Computed values

hydroxylated α-cristobalite SiO2(101) (single silanols, 4.9 OH/nm²), reaction O-H* + BH3 → O-BH2* + H2 (first ligand exchange), 1.63 nm² cell by HSE06-D3(BJ)//r²SCAN+rVV10 with a ωB97M-V cluster correction (remark: not checked against measurements) -> adsorption energy before reaction (negative if bound) -0.86 eV, reaction energy (from the separated reactants to the separated products) -1.32 eV, reaction energy (from the separated reactants to the adsorbed products, before desorption) -1.40 eV, desorption energy of the gaseous product 0.09 eV